Crystal & Symmetry & Method & Result \\
\hline
cubic Ga$_4$AgMg & F$\bar{4}$3m & r2SCAN meta-GGA & absorptive part of the interband relative permittivity at 0.5 eV 132; absorptive part of the interband relative permittivity at 0.75 eV 55; absorptive part of the interband relative permittivity at 1 eV 32; absorptive part of the interband relative permittivity at 1.25 eV 23; absorptive part of the interband relative permittivity at 1.5 eV 19; absorptive part of the interband relative permittivity at 2 eV 13 \\
rhombohedral Pd$_6$Sr$_2$SiB & R$\bar{3}$m & r2SCAN meta-GGA & absorptive part of the interband relative permittivity at 0.5 eV 71; absorptive part of the interband relative permittivity at 0.75 eV 51; absorptive part of the interband relative permittivity at 1 eV 24; absorptive part of the interband relative permittivity at 1.25 eV 16; absorptive part of the interband relative permittivity at 1.5 eV 10; absorptive part of the interband relative permittivity at 2 eV 18 \\
orthorhombic Au$_5$Cu$_5$La$_2$ & Pmmm & r2SCAN meta-GGA & absorptive part of the interband relative permittivity at 3 eV 10; absorptive part of the interband relative permittivity at 5 eV 6.9 \\
NbVMo4 & P4/mmm & r2SCAN meta-GGA & absorptive part of the interband relative permittivity at 3 eV 21; absorptive part of the interband relative permittivity at 5 eV 18 \\
monoclinic Zn$_5$Au$_4$ & C2/m & r2SCAN meta-GGA & absorptive part of the interband relative permittivity at 3 eV 8.2; absorptive part of the interband relative permittivity at 5 eV 4.1 \\
monoclinic Ga$_3$Ca$_2$Ge & Cm & r2SCAN meta-GGA & absorptive part of the interband relative permittivity at 0.5 eV 38; absorptive part of the interband relative permittivity at 0.75 eV 34; absorptive part of the interband relative permittivity at 1 eV 29; absorptive part of the interband relative permittivity at 1.25 eV 28; absorptive part of the interband relative permittivity at 1.5 eV 25; absorptive part of the interband relative permittivity at 2 eV 19 \\
trigonal Fe$_2$NiSr$_3$O$_9$ & P$\bar{3}$m1 & r2SCAN+U & absorptive part of the interband relative permittivity at 3 eV 9.1; absorptive part of the interband relative permittivity at 5 eV 0.93 \\
cubic Ni$_4$ZnCu$_3$O$_{12}$ & Im$\bar{3}$ & r2SCAN+U & absorptive part of the interband relative permittivity at 0.5 eV 22; absorptive part of the interband relative permittivity at 0.75 eV 20; absorptive part of the interband relative permittivity at 1 eV 18; absorptive part of the interband relative permittivity at 1.25 eV 11; absorptive part of the interband relative permittivity at 1.5 eV 11; absorptive part of the interband relative permittivity at 2 eV 7.4 \\
orthorhombic IrNiLa$_2$Ge$_4$ & Amm2 & r2SCAN meta-GGA & absorptive part of the interband relative permittivity at 0.5 eV 50; absorptive part of the interband relative permittivity at 0.75 eV 34; absorptive part of the interband relative permittivity at 1 eV 27; absorptive part of the interband relative permittivity at 1.25 eV 19; absorptive part of the interband relative permittivity at 1.5 eV 17; absorptive part of the interband relative permittivity at 2 eV 14 \\
tetragonal SnGaZn$_2$Ba & I4mm & r2SCAN meta-GGA & absorptive part of the interband relative permittivity at 3 eV 17; absorptive part of the interband relative permittivity at 5 eV 5.8 \\
cubic Zn$_2$CuMn & Fm$\bar{3}$m & r2SCAN meta-GGA & absorptive part of the interband relative permittivity at 3 eV 9.0; absorptive part of the interband relative permittivity at 5 eV 10 \\
AgCuSe2 & C2/m & r2SCAN meta-GGA & absorptive part of the interband relative permittivity at 0.5 eV 0.77; absorptive part of the interband relative permittivity at 0.75 eV 14; absorptive part of the interband relative permittivity at 1 eV 45; absorptive part of the interband relative permittivity at 1.25 eV 29; absorptive part of the interband relative permittivity at 1.5 eV 18; absorptive part of the interband relative permittivity at 2 eV 10 \\
ZrCd & P4/nmm & r2SCAN meta-GGA & absorptive part of the interband relative permittivity at 3 eV 17; absorptive part of the interband relative permittivity at 5 eV 6.0 \\
orthorhombic AuPd$_5$Nb$_6$ & Immm & r2SCAN meta-GGA & absorptive part of the interband relative permittivity at 0.5 eV 63; absorptive part of the interband relative permittivity at 0.75 eV 49; absorptive part of the interband relative permittivity at 1 eV 45; absorptive part of the interband relative permittivity at 1.25 eV 44; absorptive part of the interband relative permittivity at 1.5 eV 38; absorptive part of the interband relative permittivity at 2 eV 20 \\
monoclinic Ga$_2$ZnSr$_2$ & C2/m & r2SCAN meta-GGA & absorptive part of the interband relative permittivity at 3 eV 11; absorptive part of the interband relative permittivity at 5 eV 4.4 \\
tetragonal Mo$_5$Ta$_4$ & I4/mmm & r2SCAN meta-GGA & absorptive part of the interband relative permittivity at 3 eV 21; absorptive part of the interband relative permittivity at 5 eV 19 \\